Relaxed structures from a DFT study of the etch step SF6(g) → 3 F (each on 1 Ir) + SF3 (on 1 O) (SF6 breaking its S-F bond) on bare IrO2(110)

They can include metastable forms and reference structures, such as a clean host or a free molecule. Learned potentials proposed many of the starting structures, and made any amorphous part.

A slab (F6Ir36O72S), relaxed in r2SCAN+rVV10 with the first 36 atoms held:
115
Lattice="11.395 0 0 -4.3741 10.5221 0 0 0 25" pbc="T T F"
O 0 0 6
O 8.767 1.754 6
O 6.139 3.507 6
O 3.511 5.261 6
O 0.882 7.015 6
O -1.746 8.768 6
O 2.398 0.747 7.21
Ir 4.383 0.877 7.21
Ir 10.081 0.877 7.21
O 6.369 1.006 7.21
O -0.23 2.501 7.21
Ir 1.755 2.631 7.21
Ir 7.453 2.631 7.21
O 3.741 2.76 7.21
O 8.537 4.255 7.21
Ir -0.873 4.384 7.21
Ir 4.825 4.384 7.21
O 1.113 4.513 7.21
O 5.908 6.008 7.21
Ir 2.196 6.138 7.21
Ir 7.894 6.138 7.21
O -1.516 6.267 7.21
O 3.28 7.762 7.21
Ir -0.432 7.891 7.21
Ir 5.266 7.891 7.21
O 7.251 8.021 7.21
O 0.652 9.516 7.21
Ir -3.06 9.645 7.21
Ir 2.638 9.645 7.21
O 4.623 9.774 7.21
O 0 0 8.419
O 8.767 1.754 8.419
O 6.139 3.507 8.419
O 3.511 5.261 8.419
O 0.882 7.015 8.419
O -1.746 8.768 8.419
O 4.241 0.662 9.123
O 1.614 2.415 9.122
O -1.013 4.18 9.125
O 7.751 5.922 9.125
O 5.13 7.687 9.124
O 2.493 9.431 9.122
O 6.738 1.56 10.272
Ir 3.027 1.688 10.339
O 4.11 3.314 10.273
Ir 0.401 3.44 10.338
O 1.482 5.066 10.275
Ir 9.163 5.195 10.344
O -1.15 6.819 10.282
Ir 6.534 6.95 10.341
O 7.62 8.571 10.279
Ir 3.906 8.704 10.339
O 4.992 10.328 10.274
Ir 1.279 10.457 10.339
O 1.941 0.062 10.447
Ir 8.722 1.686 10.366
O -0.686 1.816 10.443
Ir 6.094 3.441 10.365
O 8.08 3.568 10.437
Ir 3.465 5.194 10.368
O 5.449 5.325 10.439
Ir 0.837 6.947 10.37
O 2.823 7.078 10.446
Ir -1.791 8.7 10.369
O 0.195 8.831 10.449
Ir 6.976 10.454 10.369
O 4.446 0.97 11.557
O 1.817 2.72 11.555
O -0.811 4.459 11.557
O 7.905 6.168 11.569
O 5.323 7.986 11.556
O 2.697 9.736 11.556
O 8.666 1.598 12.317
O 6.033 3.355 12.316
O 3.409 5.112 12.321
O 0.786 6.868 12.321
O -1.845 8.621 12.319
O 6.92 10.373 12.321
O 8.433 4.093 13.448
O 2.296 0.597 13.514
Ir 4.277 0.72 13.459
O -0.334 2.347 13.514
Ir 1.647 2.473 13.456
Ir 7.347 2.472 13.541
Ir -0.982 4.228 13.45
Ir 4.719 4.227 13.548
O 5.8 5.855 13.499
Ir 7.795 5.979 13.47
O 3.179 7.609 13.518
Ir -0.533 7.74 13.547
Ir 5.161 7.731 13.455
O 0.552 9.366 13.519
Ir -3.165 9.491 13.55
Ir 2.533 9.486 13.459
Ir 9.975 0.719 13.551
O 6.265 0.85 13.599
O 3.634 2.605 13.597
O 1.006 4.358 13.606
Ir 2.092 5.981 13.553
O -1.614 6.114 13.573
O 7.148 7.867 13.598
O 4.52 9.616 13.6
O 8.676 1.627 14.711
O 6.052 3.372 14.71
O 3.425 5.13 14.716
O 0.791 6.883 14.717
O -1.831 8.643 14.713
O 6.934 10.393 14.715
F 7.685 5.793 15.748
F 9.425 4.34 16.027
F -1.722 6.48 16.546
S 8.687 5.364 16.995
F 7.664 4.248 17.358
F 7.916 6.382 17.892
F -1.777 4.953 18.173

A slab (F6Ir36O72S), relaxed in r2SCAN+rVV10 with the first 36 atoms held:
115
Lattice="11.395 0 0 -4.3741 10.5221 0 0 0 25" pbc="T T F"
O 0 0 6
O 8.767 1.754 6
O 6.139 3.507 6
O 3.511 5.261 6
O 0.882 7.015 6
O -1.746 8.768 6
O 2.398 0.747 7.21
Ir 4.383 0.877 7.21
Ir 10.081 0.877 7.21
O 6.369 1.006 7.21
O -0.23 2.501 7.21
Ir 1.755 2.631 7.21
Ir 7.453 2.631 7.21
O 3.741 2.76 7.21
O 8.537 4.255 7.21
Ir -0.873 4.384 7.21
Ir 4.825 4.384 7.21
O 1.113 4.513 7.21
O 5.908 6.008 7.21
Ir 2.196 6.138 7.21
Ir 7.894 6.138 7.21
O -1.516 6.267 7.21
O 3.28 7.762 7.21
Ir -0.432 7.891 7.21
Ir 5.266 7.891 7.21
O 7.251 8.021 7.21
O 0.652 9.516 7.21
Ir -3.06 9.645 7.21
Ir 2.638 9.645 7.21
O 4.623 9.774 7.21
O 0 0 8.419
O 8.767 1.754 8.419
O 6.139 3.507 8.419
O 3.511 5.261 8.419
O 0.882 7.015 8.419
O -1.746 8.768 8.419
O 4.241 0.663 9.123
O 1.614 2.414 9.122
O -1.01 4.183 9.124
O 7.749 5.922 9.124
O 5.132 7.688 9.125
O 2.493 9.432 9.122
O 6.738 1.56 10.274
Ir 3.026 1.688 10.34
O 4.11 3.313 10.275
Ir 0.4 3.441 10.338
O 1.482 5.067 10.276
Ir 9.164 5.194 10.34
O -1.15 6.82 10.279
Ir 6.535 6.949 10.341
O 7.621 8.571 10.28
Ir 3.906 8.704 10.339
O 4.992 10.328 10.276
Ir 1.279 10.457 10.34
O 1.941 0.063 10.448
Ir 8.722 1.686 10.367
O -0.686 1.816 10.444
Ir 6.094 3.441 10.366
O 8.081 3.568 10.437
Ir 3.465 5.194 10.368
O 5.449 5.324 10.438
Ir 0.837 6.947 10.369
O 2.823 7.078 10.445
Ir -1.791 8.701 10.368
O 0.195 8.832 10.448
Ir 6.976 10.454 10.369
O 4.445 0.968 11.558
O 1.814 2.718 11.556
O -0.807 4.474 11.551
O 7.904 6.152 11.567
O 5.322 7.985 11.554
O 2.695 9.732 11.556
O 8.668 1.602 12.318
O 6.036 3.357 12.318
O 3.409 5.113 12.32
O 0.786 6.869 12.321
O -1.845 8.621 12.319
O 6.922 10.376 12.321
Ir -0.979 4.223 13.448
O 2.297 0.595 13.52
Ir 4.278 0.719 13.461
O -0.333 2.347 13.523
Ir 1.649 2.472 13.459
Ir 7.348 2.474 13.545
O 8.437 4.095 13.471
Ir 4.719 4.228 13.548
O 5.797 5.858 13.492
Ir 7.791 5.985 13.47
O 3.176 7.609 13.521
Ir -0.536 7.736 13.548
Ir 5.157 7.734 13.452
O 0.549 9.364 13.524
Ir -3.165 9.491 13.549
Ir 2.531 9.487 13.459
Ir 9.975 0.718 13.552
O 6.266 0.851 13.599
O 3.637 2.605 13.597
O 1.006 4.356 13.602
Ir 2.09 5.979 13.553
O -1.615 6.111 13.568
O 7.144 7.87 13.581
O 4.518 9.617 13.598
O 8.677 1.625 14.713
O 6.054 3.377 14.712
O 3.424 5.128 14.715
O 0.787 6.878 14.717
O -1.839 8.63 14.715
O 6.932 10.388 14.715
F 7.56 5.985 15.719
F 8.794 4.17 16.279
F -1.701 6.181 16.438
S 8.431 5.493 17.046
F 7.126 4.821 17.576
F 8.026 6.835 17.733
F 9.23 5.034 18.301

A slab (F6Ir36O72S), relaxed in r2SCAN+rVV10 with the first 36 atoms held:
115
Lattice="11.395 0 0 -4.3741 10.5221 0 0 0 25" pbc="T T F"
O 0 0 6
O 8.767 1.754 6
O 6.139 3.507 6
O 3.511 5.261 6
O 0.882 7.015 6
O -1.746 8.768 6
O 2.398 0.747 7.21
Ir 4.383 0.877 7.21
Ir 10.081 0.877 7.21
O 6.369 1.006 7.21
O -0.23 2.501 7.21
Ir 1.755 2.631 7.21
Ir 7.453 2.631 7.21
O 3.741 2.76 7.21
O 8.537 4.255 7.21
Ir -0.873 4.384 7.21
Ir 4.825 4.384 7.21
O 1.113 4.513 7.21
O 5.908 6.008 7.21
Ir 2.196 6.138 7.21
Ir 7.894 6.138 7.21
O -1.516 6.267 7.21
O 3.28 7.762 7.21
Ir -0.432 7.891 7.21
Ir 5.266 7.891 7.21
O 7.251 8.021 7.21
O 0.652 9.516 7.21
Ir -3.06 9.645 7.21
Ir 2.638 9.645 7.21
O 4.623 9.774 7.21
O 0 0 8.419
O 8.767 1.754 8.419
O 6.139 3.507 8.419
O 3.511 5.261 8.419
O 0.882 7.015 8.419
O -1.746 8.768 8.419
O 4.239 0.661 9.123
O 1.611 2.413 9.122
O -1.013 4.179 9.125
O 7.75 5.922 9.125
O 5.13 7.683 9.124
O 2.492 9.429 9.122
O 6.737 1.558 10.272
Ir 3.025 1.686 10.339
O 4.109 3.312 10.272
Ir 0.397 3.44 10.338
O 1.481 5.065 10.273
Ir 9.163 5.194 10.342
O -1.15 6.818 10.276
Ir 6.535 6.948 10.342
O 7.619 8.57 10.277
Ir 3.906 8.702 10.338
O 4.991 10.327 10.273
Ir 1.278 10.455 10.339
O 1.94 0.061 10.449
Ir 8.721 1.685 10.367
O -0.688 1.815 10.447
Ir 6.093 3.439 10.366
O 8.08 3.568 10.441
Ir 3.464 5.192 10.367
O 5.449 5.323 10.441
Ir 0.836 6.945 10.369
O 2.822 7.076 10.447
Ir -1.792 8.699 10.368
O 0.194 8.83 10.449
Ir 6.974 10.453 10.369
O 4.445 0.969 11.556
O 1.813 2.718 11.555
O -0.81 4.473 11.554
O 7.915 6.169 11.572
O 5.323 7.984 11.554
O 2.696 9.732 11.555
O 8.664 1.597 12.319
O 6.034 3.35 12.317
O 3.405 5.106 12.319
O 0.781 6.86 12.32
O -1.849 8.613 12.317
O 6.916 10.369 12.32
O 2.291 0.588 13.512
Ir 4.272 0.71 13.457
O -0.338 2.34 13.519
Ir 1.643 2.464 13.456
Ir 7.342 2.464 13.546
O 8.433 4.085 13.485
Ir -0.983 4.216 13.452
Ir 4.713 4.218 13.546
O 5.791 5.848 13.486
Ir 7.784 5.973 13.474
O 3.172 7.601 13.518
Ir -0.54 7.728 13.546
Ir 5.152 7.726 13.452
O 0.546 9.356 13.514
Ir -3.17 9.483 13.546
Ir 2.526 9.478 13.456
Ir 9.97 0.711 13.552
O 6.26 0.841 13.595
O 3.63 2.596 13.594
O 1.001 4.349 13.603
Ir 2.086 5.972 13.552
O -1.621 6.103 13.587
O 7.14 7.861 13.586
O 4.513 9.609 13.602
O 8.672 1.618 14.714
O 6.035 3.352 14.709
O 3.421 5.122 14.714
O 0.785 6.874 14.715
O -1.83 8.643 14.708
O 6.928 10.378 14.715
F 7.543 5.609 15.683
F 7.583 7.701 16.536
F -1.963 6.474 16.569
S 7.982 6.31 17.125
F 8.345 4.876 17.638
F 6.506 6.097 17.605
F 8.381 6.949 18.487
